Within DFT-PBEsol, ZrTi3N4 in R-3m is found to have a calculated band gap of 0.0 eV.
the titanium vanadium niobium oxide TiV2NbO8 in Cmmm was studied in MACE-MPA-0 (machine-learned potential) (remark: without LO-TO splitting), where its top optical phonon equals 674 cm-1.
Within BLYP, copper metavanadate in C2/m (remark: doubtful) is found to have a mean electron mass of 5.21 m_e.
Within DFT (r2SCAN), In4Al2P3Sb3 in Cm (remark: doubtful: it includes the strain energy of another functional's geometry) is found to have an energy of formation of -0.3 eV/atom.
Within DFT-PBEsol, the silver aluminum tin oxide AgAlSn2O6 in P4/mmm is found to have a calculated band gap of 0.0 eV.
Within HSE06@PBE, CuAu-ordered Ga0.5Al0.5N (ε_biax = +2% in the (001) plane) is found to have a calculated band gap of 3.8 eV.
the magnesium zinc oxide Mg2ZnO3 in I4/mmm was studied in GW (G₀W₀@PBE), where its calculated band gap equals 4.4 eV.
SnGe2SiO8 in Pmmm (-1% [010] uniaxial strain) was studied in MACE-MPA-0+D3(BJ) (machine-learned potential), where its energy relative to the unstrained cell equals 1.253 meV/atom and its uniaxial stress, positive in tension equals -4.124 GPa.